Relaxed structures from a DFT study of K on Al's site in Ga3AlP4 (P-43m)

They can include metastable forms and reference structures, such as a clean host or a free molecule. Learned potentials proposed many of the starting structures, and made any amorphous part.

A periodic cell (Al5Ga18KP24, charge -1, atomic moments summing to 0.5 μB), relaxed in r2SCAN with forces of up to 0.18 eV/Å left:
48
Lattice="-5.4595 -5.4595 5.4595 -5.4595 5.4595 5.4595 -5.4595 0 -10.9189" pbc="T T T"
P -6.886 1.355 -6.897
Ga -8.287 2.736 -5.559
Ga -8.142 -2.589 -5.53
Al -5.479 0.087 -5.526
K -10.726 -4.988 -4.987
P -6.802 -1.244 -4.117
P -9.63 1.39 -4.122
P -9.028 -3.493 -3.542
Ga -2.815 0.041 -2.79
Ga -8.247 0.066 -2.764
Ga -11.064 2.714 -2.764
Ga -5.528 2.763 -2.764
Ga -5.497 -2.662 -2.731
Ga -11.012 -2.569 -2.635
P -4.144 -1.328 -1.38
P -12.367 1.338 -1.353
P -6.882 1.408 -1.396
P -9.646 4.101 -1.409
P -6.826 -4.034 -1.317
P -9.609 -1.225 -1.304
Ga -8.235 -2.656 -0.004
Al -5.508 0.046 -0.048
Ga -8.262 2.756 -0.034
Al -11.001 0.076 0.061
P -9.621 -4.031 1.303
P -12.367 -1.357 1.326
P -6.874 -1.282 1.318
P -4.15 1.373 1.313
P -6.913 4.096 1.337
P -1.566 -1.505 1.396
P -9.618 1.423 1.371
Ga -5.579 -2.712 2.681
Ga -2.826 -0.06 2.669
Ga -8.256 0.026 2.713
Ga -5.506 2.726 2.689
Ga -13.611 -0.021 2.811
P -7 -4.004 3.933
P -4.171 4.047 4.029
P -4.207 -1.352 4.094
P -9.657 -1.309 4.063
P -6.9 1.377 4.066
Ga -8.271 -2.72 5.36
Al -5.54 0.029 5.445
Al -10.986 0.006 5.49
Ga -8.302 2.686 5.451
P -6.887 -1.355 6.774
P -9.647 1.34 6.832
Ga -8.289 -0.062 8.186

A periodic cell (Al11Ga36KP48, charge -1, atomic moments summing to 0.5 μB), relaxed in r2SCAN:
96
Lattice="5.4595 10.9189 5.4595 5.4595 5.4595 -10.9189 -5.4595 10.9189 -5.4595" pbc="T T T"
K 0.354 16.557 -15.798
P 1.336 15.018 -12.313
P 4.092 23.216 -12.285
P 4.175 17.765 -12.199
Al 5.45 10.912 -10.924
Ga 2.716 13.649 -10.939
Al -0.013 16.383 -10.933
Al 5.501 16.368 -10.869
Ga 2.733 19.123 -10.891
Al 5.449 21.851 -10.918
P 4.07 9.545 -9.576
P 1.357 12.284 -9.572
P 6.811 12.281 -9.563
P -1.377 15.015 -9.568
P 4.083 15.007 -9.566
P 1.353 17.742 -9.562
P 6.806 23.226 -9.564
P 6.83 17.742 -9.54
P 4.091 20.49 -9.537
Ga 2.718 10.917 -8.2
Ga -0.01 13.639 -8.208
Ga 5.45 13.647 -8.187
Ga 2.732 16.378 -8.196
Ga 8.21 16.405 -8.162
Ga 5.463 19.11 -8.189
Ga 2.713 21.844 -8.171
Ga 8.157 21.842 -8.208
Ga 5.377 24.527 -8.182
Ga 5.427 8.312 -8.087
P 4.075 6.807 -6.857
P -1.383 12.269 -6.852
P 1.361 15.002 -6.85
P 1.347 9.554 -6.838
P 4.08 12.278 -6.825
P 6.811 15.005 -6.836
P 4.098 17.738 -6.83
P 1.353 20.466 -6.821
P 6.806 20.495 -6.833
P 4.077 23.168 -6.769
P 6.829 9.641 -6.742
Ga 2.703 8.171 -5.478
Al -0.017 10.922 -5.468
Ga 2.722 13.649 -5.462
Ga 8.114 13.592 -5.452
Ga -2.634 13.759 -5.524
Al 0.054 16.41 -5.492
Al 5.464 16.368 -5.461
Ga 2.744 19.111 -5.463
Ga 8.184 19.074 -5.539
Al 5.46 21.818 -5.46
Al 5.4 10.931 -5.402
P 1.343 6.822 -4.102
P 4.05 9.526 -4.093
P -1.39 9.554 -4.116
P 1.352 12.283 -4.099
P 6.757 12.253 -4.063
P 4.089 15.009 -4.096
P -1.295 15.092 -4.097
P 1.386 17.737 -4.124
P 6.829 17.737 -4.105
P 4.125 20.464 -4.117
P 9.337 14.816 -3.98
P -3.543 12.864 -3.571
Ga 2.707 21.771 -2.762
Ga 2.718 5.46 -2.741
Ga -0.017 8.191 -2.739
Ga 5.449 8.187 -2.73
Ga 2.714 10.915 -2.721
Ga 0.019 13.666 -2.724
Ga 5.443 13.651 -2.702
Ga 8.131 16.304 -2.729
Ga 2.739 16.387 -2.734
Ga 0.025 19.1 -2.749
Ga 5.456 19.087 -2.749
Ga -2.613 10.912 -2.62
P 1.403 20.401 -1.472
P 1.337 4.094 -1.394
P -1.379 6.82 -1.378
P 4.089 6.818 -1.371
P 1.351 9.547 -1.364
P 4.077 12.276 -1.353
P 1.37 15.031 -1.361
P 4.121 17.727 -1.366
P 6.775 15.009 -1.307
Ga 2.7 19.101 -0.08
Ga 2.731 8.188 0.002
Al 5.447 10.908 0.014
Ga 8.161 13.632 0.011
Ga 2.718 13.651 0.011
Al 5.428 16.37 0.017
P 4.08 9.545 1.369
P 6.805 12.278 1.372
P 4.07 15.033 1.361
Ga 2.74 5.492 2.738
Ga 5.38 13.616 2.727
P 4.081 12.283 4.078

A periodic cell (Al5Ga18KP24, charge +1, atomic moments summing to 0.5 μB), relaxed in r2SCAN:
48
Lattice="-5.4595 -5.4595 5.4595 -5.4595 5.4595 5.4595 -5.4595 0 -10.9189" pbc="T T T"
P -6.806 1.338 -6.865
Ga -8.112 -2.6 -5.486
Al -5.428 0.034 -5.497
Ga -8.133 2.66 -5.426
P -6.784 -1.271 -4.088
P -9.588 1.397 -4.102
P -9.235 -3.723 -3.738
Ga -2.83 -0.022 -2.805
Ga -10.986 2.797 -2.778
Ga -5.467 -2.691 -2.732
Ga -10.974 -2.624 -2.66
Ga -8.209 0.055 -2.747
P -4.104 -1.358 -1.368
P -12.302 1.393 -1.371
P -6.844 1.418 -1.396
P -9.571 4.097 -1.38
P -6.815 -4.033 -1.332
P -9.565 -1.27 -1.337
K -15.897 0.37 -0.455
Al -5.476 0.04 -0.083
Ga -8.207 -2.67 -0.01
Al -10.935 0.07 0.014
Ga -8.21 2.749 -0.016
P -9.593 -4.027 1.32
P -12.304 -1.321 1.339
P -6.853 -1.267 1.31
P -1.328 -1.305 1.291
P -4.103 1.339 1.304
P -6.847 4.124 1.342
P -9.574 1.415 1.366
Ga -5.459 -2.614 2.637
Ga -2.696 -0.032 2.647
Ga -5.543 2.661 2.633
Ga -10.948 -2.681 2.711
Ga -8.216 0.051 2.722
Ga -13.601 -0.018 2.807
P -3.731 3.695 3.685
P -7.183 -3.756 3.766
P -9.62 -1.279 4.072
P -4.086 -1.332 4.057
P -6.854 1.393 4.09
Al -5.426 0.05 5.39
Ga -8.296 -2.631 5.474
Al -10.941 0.055 5.477
Ga -8.17 2.785 5.497
P -6.766 -1.344 6.73
P -9.566 1.388 6.83
Ga -8.094 0.036 8.079

A periodic cell (Al11Ga36KP48, charge +1, atomic moments summing to 0.5 μB), relaxed in r2SCAN with forces of up to 0.14 eV/Å left:
96
Lattice="5.4595 10.9189 5.4595 5.4595 5.4595 -10.9189 -5.4595 10.9189 -5.4595" pbc="T T T"
P 1.692 18.074 -14.624
Ga 2.792 16.313 -13.553
P 4.096 12.272 -12.28
P 1.352 14.983 -12.275
P 4.088 23.186 -12.264
Al 0.012 10.952 -10.958
Ga 2.641 8.246 -10.864
Al 5.459 10.912 -10.917
Ga 2.733 13.636 -10.913
Al 0.005 16.364 -10.914
Ga 2.733 19.102 -10.902
P 1.368 12.272 -9.555
P -1.368 14.998 -9.553
P 4.099 14.997 -9.553
P 1.363 17.735 -9.558
P 4.093 20.477 -9.554
P 4.096 9.551 -9.549
P 6.806 23.191 -9.545
Ga 8.104 16.305 -8.254
Ga 2.729 10.916 -8.18
Ga 8.186 10.923 -8.178
Ga -0.002 13.63 -8.2
Ga 5.459 13.629 -8.186
Ga 2.732 16.366 -8.202
Ga 0.001 19.099 -8.192
Ga 5.445 19.098 -8.199
Ga 2.726 21.838 -8.186
Ga 5.404 24.598 -8.226
Ga 5.403 8.251 -8.078
P 9.189 18.049 -7.143
P 6.8 20.497 -6.856
P 4.079 6.797 -6.81
P 1.369 9.538 -6.828
P 6.835 9.594 -6.77
P -1.368 12.261 -6.81
P 4.097 12.273 -6.821
P 1.377 14.981 -6.849
P 6.821 14.982 -6.813
P 4.096 17.728 -6.835
P 1.364 20.465 -6.83
P 4.087 23.208 -6.831
K -5.001 11.287 -5.879
Al 0.05 5.445 -5.48
Al 0.015 10.897 -5.456
Ga 2.732 13.631 -5.461
Ga -2.643 13.724 -5.452
Al 0.03 16.359 -5.51
Al 5.458 16.364 -5.471
Ga 2.737 19.101 -5.484
Ga 2.731 24.555 -5.462
Ga -2.657 8.079 -5.41
Ga 2.734 8.178 -5.449
Al 5.454 10.94 -5.422
Ga 8.228 13.673 -5.406
P 9.608 15.056 -4.15
P 1.395 17.692 -4.152
P 4.165 20.446 -4.166
P 1.369 6.815 -4.09
P -1.36 9.542 -4.093
P 4.096 9.546 -4.091
P 1.364 12.271 -4.095
P 6.833 12.287 -4.09
P 4.105 14.99 -4.106
P -1.305 15.061 -4.072
P 6.835 17.702 -4.089
Ga 8.237 16.306 -2.761
Ga -0.051 18.989 -2.807
Ga 2.83 21.822 -2.825
Ga 2.737 5.448 -2.733
Ga -2.725 5.464 -2.737
Ga 0.005 8.167 -2.723
Ga 2.732 10.905 -2.73
Ga 0.021 13.637 -2.723
Ga 5.47 13.636 -2.727
Ga 2.749 16.35 -2.747
Ga 5.476 19.09 -2.734
P 1.719 20.057 -1.726
P 1.363 4.08 -1.359
P 4.099 6.811 -1.371
P 1.368 9.537 -1.373
P 4.098 12.273 -1.37
P 1.379 15.01 -1.372
P 6.839 14.994 -1.37
P 4.145 17.691 -1.387
P -1.325 12.288 -1.326
Ga 2.726 8.166 -0.011
Al 0.005 10.883 -0.001
Al 5.456 10.901 -0.012
Ga 2.733 13.632 -0.017
Al 0.01 16.359 -0.005
P 1.334 12.285 1.327
P 4.082 15.051 1.309
P 1.365 6.811 1.361
P 4.096 9.533 1.353
P 6.819 12.258 1.367
Ga 5.467 13.719 2.647

A periodic cell (Al5Ga18KP24, charge +1, atomic moments summing to 0.5 μB), relaxed in r2SCAN with forces of up to 0.20 eV/Å left:
48
Lattice="-5.4595 -5.4595 5.4595 -5.4595 5.4595 5.4595 -5.4595 0 -10.9189" pbc="T T T"
P -9.565 -1.362 -6.808
P -6.815 1.306 -6.836
Ga -8.11 -2.612 -5.453
Al -5.417 0.005 -5.466
Ga -8.18 2.638 -5.456
P -6.774 -1.294 -4.064
P -9.604 1.376 -4.078
P -9.205 -3.654 -3.651
Ga -2.801 -0.062 -2.755
Ga -11.02 2.755 -2.757
Ga -5.466 -2.727 -2.713
Ga -8.218 0.025 -2.727
Ga -5.492 2.727 -2.725
Ga -10.996 -2.646 -2.626
P -6.852 1.369 -1.367
P -9.588 4.065 -1.376
P -6.811 -4.07 -1.305
P -4.107 -1.406 -1.35
P -9.561 -1.295 -1.293
P -12.325 1.342 -1.33
K -15.648 0.155 -0.108
Ga -8.204 -2.71 0.032
Al -5.485 -0.031 -0.045
Ga -8.228 2.708 -0.011
Al -10.958 0.027 0.055
P -1.394 -1.358 1.329
P -4.104 1.28 1.316
P -9.572 -4.076 1.363
P -12.336 -1.369 1.367
P -6.843 -1.344 1.375
P -9.577 1.368 1.387
P -6.868 4.067 1.353
Ga -5.562 2.611 2.635
Ga -5.439 -2.71 2.709
Ga -2.72 -0.068 2.686
Ga -8.218 0 2.747
Ga -13.62 -0.02 2.826
P -3.808 3.681 3.679
P -7.048 -3.933 3.912
P -9.606 -1.345 4.095
P -6.866 1.353 4.111
Al -5.452 0.02 5.433
Ga -8.268 -2.71 5.48
Al -10.947 -0.02 5.498
Ga -8.193 2.737 5.509
P -6.79 -1.379 6.77
P -9.579 1.332 6.826
Ga -8.142 -0.01 8.113

A periodic cell (Al5Ga18KP24, charge -1, atomic moments summing to 0.5 μB), relaxed in r2SCAN:
48
Lattice="-5.4595 -5.4595 5.4595 -5.4595 5.4595 5.4595 -5.4595 0 -10.9189" pbc="T T T"
P -6.846 1.302 -6.862
Ga -8.089 -2.686 -5.461
Al -5.445 0.007 -5.524
Ga -8.219 2.694 -5.522
K -10.878 -4.738 -5.401
P -4.13 1.36 -4.171
P -6.752 -1.313 -4.091
P -9.564 1.342 -4.104
P -9.093 -3.715 -3.624
Ga -2.804 -0.074 -2.818
Ga -5.455 2.715 -2.754
Ga -13.667 -0.124 -2.699
Ga -8.197 -0.006 -2.744
Ga -10.987 2.678 -2.747
Ga -10.93 -2.687 -2.629
P -4.081 -1.407 -1.355
P -6.828 1.367 -1.396
P -9.569 4.031 -1.373
P -6.789 -4.095 -1.293
P -9.562 -1.299 -1.298
P -12.294 1.295 -1.342
Al -5.442 0.016 -0.063
Ga -8.187 -2.712 0.005
Ga -8.196 2.696 0.002
Al -10.936 0.017 0.069
P -6.811 -1.303 1.305
P -4.085 1.308 1.338
P -12.297 -1.409 1.354
P -9.552 1.358 1.403
P -6.823 4.032 1.366
Ga -5.467 -2.704 2.648
Ga -2.728 -0.126 2.688
Ga -8.18 -0.018 2.747
Ga -5.406 2.681 2.738
Ga -13.572 -0.087 2.823
Ga -10.917 2.72 2.753
P -7.213 -3.798 3.689
P -4.122 -1.41 4.122
P -9.626 -1.32 4.094
P -6.821 1.341 4.098
P -4.102 4.021 4.086
Ga -8.272 -2.706 5.433
Al -10.937 0.001 5.521
Al -5.466 -0.029 5.464
Ga -8.172 2.684 5.513
P -6.807 -1.419 6.8
P -6.833 4.012 6.828
P -9.548 1.306 6.86

A periodic cell (Al5Ga18KP24, charge +2, net moment 4 μB), relaxed in HSE06:
48
Lattice="-5.4595 -5.4595 5.4595 -5.4595 5.4595 5.4595 -5.4595 0 -10.9189" pbc="T T T"
P -6.783 1.328 -6.843
Ga -8.109 -2.646 -5.488
Al -5.429 -0.004 -5.469
Ga -8.111 2.653 -5.411
P -6.782 -1.318 -4.08
P -9.552 1.354 -4.095
P -9.247 -3.789 -3.786
Ga -13.581 0.04 -2.784
Ga -2.811 -0.042 -2.809
Ga -10.947 -2.643 -2.654
Ga -8.179 0.011 -2.724
Ga -10.864 2.657 -2.655
Ga -5.465 2.731 -2.728
P -4.105 -1.367 -1.37
P -6.824 1.38 -1.377
P -9.543 4.086 -1.352
P -6.803 -4.061 -1.327
P -9.543 -1.309 -1.328
P -12.284 1.33 -1.315
Al -5.477 0.002 -0.053
Ga -8.193 -2.708 0
Ga -8.189 2.708 0
Al -10.905 0.005 0.052
P -9.581 -4.062 1.328
P -6.841 -1.311 1.328
P -4.097 1.326 1.312
P -12.278 -1.364 1.369
P -9.557 1.382 1.376
P -6.836 4.088 1.354
Ga -5.435 -2.643 2.654
Ga -8.205 0.011 2.724
Ga -10.919 2.729 2.726
Ga -5.517 2.653 2.651
Ga -13.572 -0.042 2.81
Ga -2.796 0.039 2.779
P -7.137 -3.788 3.785
P -3.783 3.761 3.779
P -4.124 -1.365 4.124
P -9.602 -1.316 4.081
P -6.831 1.355 4.094
Ga -8.267 2.657 5.411
Ga -8.274 -2.645 5.486
Al -10.952 -0.001 5.47
Al -5.46 0.022 5.457
P -6.795 -1.365 6.791
P -9.596 1.331 6.843
P -7.124 3.775 7.126
K -10.905 -0.01 10.901

A periodic cell (Al5Ga18KP24, charge +1, net moment 1 μB), relaxed in HSE06:
48
Lattice="-5.4595 -5.4595 5.4595 -5.4595 5.4595 5.4595 -5.4595 0 -10.9189" pbc="T T T"
P -6.808 1.342 -6.857
P -9.6 -1.394 -6.773
P -9.6 4.125 -6.764
Ga -8.068 -2.682 -5.519
Al -5.43 0.006 -5.514
Ga -8.207 2.746 -5.534
Al -10.943 -0.003 -5.433
P -6.747 -1.334 -4.112
P -9.51 1.334 -4.137
P -9.191 -3.808 -3.804
P -12.618 3.662 -3.731
Ga -2.774 -0.076 -2.851
Ga -8.154 -0.006 -2.763
Ga -10.921 -2.66 -2.668
Ga -13.677 -0.09 -2.677
Ga -10.816 2.602 -2.671
P -4.068 -1.374 -1.374
P -6.798 1.363 -1.406
P -9.524 4.071 -1.371
P -9.525 -1.312 -1.346
P -12.262 1.286 -1.348
Al -5.435 0.023 -0.058
Ga -8.169 -2.717 -0.028
Al -10.896 -0.007 0.05
Ga -8.154 2.699 -0.016
K -0.482 0.353 0.362
P -9.555 -4.089 1.295
P -12.262 -1.41 1.331
P -6.801 -1.318 1.291
P -4.074 1.343 1.333
P -6.787 4.047 1.345
P -9.522 1.366 1.362
Ga -5.386 -2.667 2.605
Ga -10.901 -2.745 2.695
Ga -8.156 0.001 2.707
Ga -10.884 2.722 2.711
Ga -13.54 -0.081 2.771
Ga -2.815 -0.004 2.805
Ga -5.374 2.753 2.754
P -7.168 -3.734 3.669
P -9.596 -1.31 4.051
P -6.776 1.342 4.058
P -12.246 1.382 4.102
Ga -8.228 2.606 5.386
Ga -8.277 -2.634 5.454
Al -10.946 -0.004 5.461
P -6.825 -1.381 6.819
P -9.55 1.284 6.825

A periodic cell (Al5Ga18KP24, net moment 2 μB), relaxed in HSE06 with forces of up to 0.15 eV/Å left:
48
Lattice="-5.4595 -5.4595 5.4595 -5.4595 5.4595 5.4595 -5.4595 0 -10.9189" pbc="T T T"
P -6.822 1.278 -6.858
Ga -8.136 -2.597 -5.492
Al -5.42 0.018 -5.469
Ga -8.159 2.601 -5.445
P -6.788 -1.291 -4.078
P -9.62 1.373 -4.073
P -9.173 -3.617 -3.627
Ga -5.473 -2.708 -2.705
Ga -8.231 0.023 -2.728
Ga -2.754 0.055 -2.703
Ga -11.062 2.736 -2.745
Ga -5.498 2.733 -2.729
Ga -11.033 -2.623 -2.637
P -4.101 -1.369 -1.366
P -6.864 1.378 -1.374
P -9.61 4.056 -1.378
P -6.809 -4.062 -1.291
P -9.596 -1.293 -1.306
P -12.334 1.32 -1.315
Al -5.485 -0.011 -0.055
Ga -8.217 -2.689 0.026
K -15.639 0.032 -0.01
Ga -8.233 2.724 -0.002
Al -10.959 0.024 0.071
P -6.844 -1.314 1.343
P -4.112 1.315 1.301
P -9.583 -4.066 1.354
P -12.353 -1.366 1.367
P -9.59 1.383 1.393
P -6.898 4.101 1.364
Ga -5.597 2.606 2.614
Ga -5.57 -2.732 2.738
Ga -2.753 -0.083 2.661
Ga -8.231 -0.009 2.737
Ga -13.61 -0.022 2.858
P -3.755 3.626 3.63
P -6.866 -4.086 4.08
P -4.144 -1.361 4.078
P -9.62 -1.344 4.094
P -6.889 1.354 4.114
Ga -8.225 -2.758 5.379
Al -5.462 0.013 5.427
Al -10.947 -0.017 5.5
Ga -8.227 2.737 5.514
P -6.826 -1.372 6.74
P -9.627 1.359 6.841
P -6.855 4.078 6.791
Ga -8.153 0.024 8.077

A periodic cell (Al5Ga18KP24, charge -1, net moment 1 μB), relaxed in HSE06:
48
Lattice="-5.4595 -5.4595 5.4595 -5.4595 5.4595 5.4595 -5.4595 0 -10.9189" pbc="T T T"
P -6.821 1.281 -6.846
Ga -8.148 -2.608 -5.464
Al -5.412 0.02 -5.475
Ga -8.182 2.628 -5.481
P -6.783 -1.279 -4.088
P -9.613 1.37 -4.086
P -9.167 -3.603 -3.605
Ga -5.486 -2.713 -2.716
Ga -8.24 0.014 -2.731
Ga -2.745 0.048 -2.714
Ga -11.052 2.726 -2.743
Ga -5.505 2.737 -2.739
Ga -11.03 -2.636 -2.647
P -4.1 -1.381 -1.385
P -6.858 1.365 -1.379
P -9.597 4.056 -1.377
P -6.801 -4.076 -1.287
P -9.61 -1.288 -1.298
P -12.349 1.333 -1.323
Al -5.479 -0.028 -0.065
Ga -8.22 -2.691 0.011
K -15.645 0.069 0.049
Ga -8.225 2.72 -0.006
Al -10.97 0.038 0.062
P -6.849 -1.319 1.339
P -4.123 1.298 1.279
P -9.575 -4.065 1.354
P -12.353 -1.363 1.358
P -9.591 1.381 1.389
P -6.882 4.091 1.357
Ga -5.546 2.62 2.624
Ga -5.569 -2.738 2.735
Ga -2.755 -0.069 2.664
Ga -8.228 -0.006 2.738
Ga -13.616 -0.003 2.841
P -3.812 3.682 3.691
P -6.876 -4.084 4.077
P -4.136 -1.369 4.071
P -9.618 -1.349 4.091
P -6.873 1.353 4.1
Ga -8.223 -2.755 5.392
Al -5.457 0.005 5.419
Al -10.932 -0.014 5.508
Ga -8.224 2.726 5.504
P -6.818 -1.362 6.74
P -9.61 1.356 6.849
P -6.87 4.061 6.806
Ga -8.175 -0.022 8.109

A periodic cell (Al5Ga18KP24, charge -2), relaxed in HSE06:
48
Lattice="-5.4595 -5.4595 5.4595 -5.4595 5.4595 5.4595 -5.4595 0 -10.9189" pbc="T T T"
P -6.832 1.298 -6.903
Ga -8.22 2.666 -5.559
Ga -8.138 -2.655 -5.481
Al -5.416 0.046 -5.532
K -10.558 -5.035 -5.073
P -6.744 -1.271 -4.144
P -9.581 1.342 -4.117
P -8.908 -3.451 -3.447
Ga -8.214 -0.02 -2.762
Ga -2.763 0 -2.781
Ga -5.487 2.723 -2.772
Ga -10.943 -2.658 -2.68
Ga -5.502 -2.717 -2.724
Ga -11.02 2.661 -2.747
P -4.107 -1.385 -1.387
P -6.843 1.355 -1.405
P -9.592 4.048 -1.406
P -9.604 -1.268 -1.294
P -12.334 1.297 -1.335
Al -5.462 -0.001 -0.061
Ga -8.194 -2.702 -0.039
Ga -8.219 2.707 -0.032
Al -10.959 0.04 0.072
P -9.562 -4.071 1.304
P -12.331 -1.402 1.325
P -6.832 -1.322 1.303
P -4.099 1.315 1.301
P -6.858 4.042 1.347
P -9.578 1.386 1.391
Ga -5.537 -2.746 2.681
Ga -2.767 -0.113 2.67
Ga -8.211 -0.018 2.718
Ga -5.449 2.665 2.686
Ga -13.596 -0.031 2.79
P -6.943 -4.05 3.949
P -4.093 3.967 4.008
P -9.615 -1.354 4.074
P -4.156 -1.393 4.085
P -6.846 1.331 4.075
P -12.229 1.335 4.173
Ga -8.221 -2.759 5.364
Al -5.482 -0.023 5.444
Al -10.92 -0.034 5.517
Ga -8.234 2.668 5.468
P -6.836 -1.398 6.765
P -9.577 1.306 6.849
P -6.922 3.951 6.84
Ga -8.22 -0.113 8.186

A periodic cell (Al5Ga18KP24, charge -1, net moment 1 μB), relaxed in HSE06:
48
Lattice="-5.4595 -5.4595 5.4595 -5.4595 5.4595 5.4595 -5.4595 0 -10.9189" pbc="T T T"
P -6.823 1.29 -6.883
Ga -8.221 2.674 -5.56
Ga -8.094 -2.618 -5.52
Al -5.419 0.028 -5.513
K -10.55 -5.146 -5.092
P -6.756 -1.29 -4.102
P -9.582 1.359 -4.118
P -9.018 -3.544 -3.552
Ga -8.209 0.024 -2.758
Ga -2.744 0.014 -2.76
Ga -5.478 2.728 -2.758
Ga -5.449 -2.717 -2.727
Ga -11.02 2.669 -2.748
Ga -10.986 -2.62 -2.638
P -4.086 -1.382 -1.385
P -6.834 1.365 -1.396
P -9.591 4.052 -1.4
P -6.781 -4.075 -1.303
P -9.562 -1.285 -1.306
P -12.322 1.287 -1.334
Al -5.457 -0.01 -0.064
Ga -8.191 -2.7 0.013
Ga -8.208 2.713 -0.025
Al -10.949 0.018 0.064
P -9.572 -4.082 1.32
P -12.329 -1.399 1.33
P -6.822 -1.316 1.321
P -4.1 1.309 1.293
P -9.567 1.371 1.374
P -6.862 4.055 1.352
Ga -5.531 -2.748 2.695
Ga -2.773 -0.096 2.674
Ga -8.202 -0.014 2.727
Ga -5.456 2.657 2.668
Ga -13.558 -0.051 2.829
P -6.924 -4.044 3.979
P -4.067 3.943 3.963
P -4.155 -1.383 4.097
P -9.613 -1.343 4.077
P -6.845 1.344 4.076
Ga -8.224 -2.755 5.372
Al -5.481 -0.007 5.444
Al -10.94 -0.033 5.502
Ga -8.241 2.659 5.471
P -6.831 -1.387 6.763
P -9.599 1.304 6.841
P -6.953 3.938 6.864
Ga -8.224 -0.096 8.17

A periodic cell (Al5Ga18KP24, charge +4), relaxed in HSE06:
48
Lattice="-5.4595 -5.4595 5.4595 -5.4595 5.4595 5.4595 -5.4595 0 -10.9189" pbc="T T T"
Ga -8.304 -0.102 -7.874
P -6.813 1.382 -6.851
P -9.728 -1.415 -6.631
Ga -8.149 -2.729 -5.465
Al -5.435 -0.014 -5.526
Ga -8.083 2.894 -5.468
Al -10.991 0.03 -5.324
P -9.337 -4.492 -4.481
P -9.364 1.332 -4.209
P -6.728 -1.403 -4.145
P -12.366 -1.336 -3.981
P -12.586 3.343 -3.305
Ga -10.937 -2.871 -2.895
Ga -10.377 2.859 -2.864
Ga -2.797 -0.069 -2.803
Ga -8.057 -0.027 -2.809
Ga -13.751 0.044 -2.573
P -12.366 1.746 -1.738
P -9.5 -1.452 -1.586
P -6.757 1.359 -1.411
P -9.346 4.205 -1.354
P -4.014 -1.393 -1.282
P -14.946 -0.73 -0.696
Ga -8.177 -2.728 -0.086
Al -10.703 -0.063 -0.103
Al -5.428 0.014 -0.032
Ga -8.108 2.707 -0.047
K -1.254 -0.05 0.277
P -9.528 -4.094 1.283
P -12.078 -1.339 1.314
P -6.861 -1.325 1.299
P -9.496 1.384 1.29
P -4.044 1.29 1.443
P -6.8 4.093 1.365
Ga -13.448 0.001 2.641
Ga -5.666 2.517 2.606
Ga -10.844 -2.761 2.68
Ga -5.421 -2.643 2.662
Ga -8.19 0.013 2.701
Ga -10.832 2.732 2.703
P -7.274 -3.618 3.68
P -9.583 -1.328 4.049
P -12.229 1.414 4.034
P -6.862 1.336 4.182
Al -10.997 -0.008 5.405
Ga -8.313 -2.58 5.568
Ga -8.288 2.537 5.597
P -9.701 1.23 6.874

A periodic cell (Al5Ga18KP24, charge +3, net moment 1 μB), relaxed in HSE06:
48
Lattice="-5.4595 -5.4595 5.4595 -5.4595 5.4595 5.4595 -5.4595 0 -10.9189" pbc="T T T"
Ga -8.322 -0.095 -7.871
P -6.822 1.387 -6.859
Ga -8.163 -2.718 -5.463
Al -5.437 0.009 -5.528
Ga -8.08 2.903 -5.461
Al -10.995 0.026 -5.327
P -9.338 -4.491 -4.477
P -6.727 -1.399 -4.152
P -9.368 1.332 -4.208
P -12.378 -1.335 -3.982
P -12.594 3.316 -3.279
Ga -10.94 -2.862 -2.901
Ga -10.381 2.859 -2.863
Ga -8.056 -0.027 -2.806
Ga -2.777 -0.04 -2.787
Ga -13.769 0.036 -2.576
P -12.377 1.724 -1.717
P -9.504 -1.446 -1.579
P -6.781 -4.031 -1.42
P -6.755 1.384 -1.438
P -9.351 4.207 -1.354
P -4.01 -1.392 -1.29
P -14.957 -0.736 -0.684
Ga -8.175 -2.718 -0.063
Al -10.718 -0.039 -0.119
Al -5.436 0.03 -0.054
Ga -8.104 2.709 -0.046
K -1.255 -0.106 0.323
P -9.527 -4.117 1.282
P -12.067 -1.334 1.31
P -6.833 -1.296 1.27
P -9.495 1.379 1.289
P -4.033 1.296 1.424
P -6.805 4.093 1.365
Ga -5.46 -2.621 2.635
Ga -13.44 0.002 2.643
Ga -5.672 2.498 2.574
Ga -10.808 -2.748 2.681
Ga -8.191 -0.015 2.698
Ga -10.828 2.733 2.705
P -7.172 -3.697 3.753
P -9.594 -1.312 4.08
P -6.862 1.335 4.172
P -4.278 -1.417 4.276
Al -10.999 -0.001 5.402
Ga -8.29 -2.59 5.519
Ga -8.302 2.521 5.591
P -9.712 1.237 6.883

A periodic cell (Al5Ga18KP24), relaxed in HSE06:
48
Lattice="-5.4595 -5.4595 5.4595 -5.4595 5.4595 5.4595 -5.4595 0 -10.9189" pbc="T T T"
P -6.834 1.287 -6.849
Ga -8.15 -2.597 -5.471
Al -5.419 0.025 -5.459
Ga -8.181 2.615 -5.459
P -6.797 -1.284 -4.077
P -9.625 1.371 -4.078
P -9.195 -3.619 -3.615
Ga -5.477 -2.706 -2.714
Ga -8.234 0.028 -2.726
Ga -2.737 0.054 -2.698
Ga -11.061 2.741 -2.746
Ga -5.505 2.736 -2.737
Ga -11.043 -2.633 -2.641
P -4.102 -1.368 -1.376
P -6.86 1.376 -1.371
P -9.614 4.063 -1.371
P -6.809 -4.064 -1.297
P -9.591 -1.296 -1.305
P -12.357 1.335 -1.327
Ga -8.217 -2.695 0.027
K -15.512 0.02 0.033
Al -5.488 -0.021 -0.05
Ga -8.236 2.722 -0.006
Al -10.973 0.034 0.051
P -4.103 1.311 1.289
P -9.573 -4.067 1.366
P -12.359 -1.358 1.356
P -6.851 -1.323 1.352
P -9.597 1.378 1.383
P -6.894 4.102 1.35
Ga -5.593 2.615 2.61
Ga -5.576 -2.745 2.744
Ga -2.751 -0.079 2.661
Ga -8.235 -0.005 2.734
Ga -13.621 -0.015 2.855
P -3.801 3.655 3.651
P -6.831 -4.12 4.107
P -9.612 -1.356 4.087
P -4.144 -1.367 4.075
P -6.885 1.352 4.106
Ga -8.211 -2.769 5.37
Al -5.463 0.014 5.42
Al -10.935 -0.023 5.494
Ga -8.221 2.745 5.506
P -6.828 -1.375 6.741
P -9.622 1.366 6.832
P -6.848 4.089 6.788
Ga -8.177 0.007 8.085
